Simulation summary

Sr2ZnReO6 (I4/m); r2SCAN; electrons per atom (filled shells, Zn 3d) 9.9; band centre from the Fermi level (filled shells, Zn 3d) -6.48 eV; electrons per atom (filled shells, Re 5d) 4.1; band centre from the Fermi level (filled shells, Re 5d) -6.47 eV; electrons per atom (filled shells, O 2p) 5.1; band centre from the Fermi level (filled shells, O 2p) -4.71 eV
K2NiTe2 (Immm); r2SCAN+rVV10; mean Bader basin volume (K) 22.6 Å³; mean Bader basin volume (Ni) 18.9 Å³; mean Bader basin volume (Te) 44.3 Å³
RbAgTe (P63/mmc); r2SCAN+rVV10; calculated least direct gap 0.93 eV; calculated band gap with spin-orbit coupling 0.77 eV
KBaHg4 (Imm2); r2SCAN; quadrupole coupling size (Ba) 26.6 MHz; highest NQR line (Ba) 14.7 MHz
Ba3Pt2Sn4 (C2/m); r2SCAN; electrons per atom (filled shells, Ba 5p) 6.0; band centre from the Fermi level (filled shells, Ba 5p) -13.71 eV; electrons per atom (filled shells, Pt 5d) 9.3; band centre from the Fermi level (filled shells, Pt 5d) -2.81 eV; electrons per atom (filled shells, Sn 5s) 1.6; band centre from the Fermi level (filled shells, Sn 5s) -7.23 eV
TiNiAs2 (Pnma); r2SCAN; volume 15.1 Å³/atom
BaAsSe2F (P-1); r2SCAN+rVV10; gap slope with pressure -134 meV/GPa; calculated gap slope with log volume 3.02 eV; hydrostatic bulk modulus 22.5 GPa
KPbMnCl6 (C2/c); r2SCAN+U+rVV10; net magnetic moment 0.44 μB/atom
Pd8Bi2Se (C2/m); r2SCAN; resistivity times mean free path along worst axis 30.3 ×10⁻¹⁶ Ω m²
Ba2Zn5Ge3 (Ibam); r2SCAN; colour CIELAB (L*) 77; colour CIELAB (a*) -3; colour CIELAB (b*) -2; colour CIELAB (C*) 3
Ti6CoN (P-1); r2SCAN; states at the Fermi level 0.67 per eV per atom
Tl4HfS4 (P-1); r2SCAN; r2SCAN gap without the coupling 1.79 eV